Task: estimate the a mean-field microkinetic model on r2SCAN+rVV10//rev-vdW-DF2 (worse than guessing on published processes) result for thermal ALD of NbSi2 on Si-terminated NbSi2(10-12) from NbH3Cp2, then SiH4 (doses: 10 Pa for 2 s then 100 Pa for 10 s, with 5 s purges) (remark: this model missed its lab check; the model has no sink for the precursor's carbon, so any that stays limits growth; saturation is unsure, as dense layers rebuild the surface; no growth of NbSi2, with solid SiC favoured; that may be false, as this functional puts deposition too far uphill).
Answer: net GPC (Nb, 200 °C) 0.00 atoms/nm², net GPC (Si, 200 °C) 0.00 atoms/nm², net GPC (Nb, 300 °C) 0.00 atoms/nm², net GPC (Si, 300 °C) 0.00 atoms/nm², net GPC (Nb, 400 °C) 0.00 atoms/nm² and net GPC (Si, 400 °C) 0.00 atoms/nm²